A neutral v_Hf center in pyrochlore yttrium hafnate (Fd-3m) was studied in r2SCAN, where its ΔM_tot per vacancy equals 2 Bohr magnetons.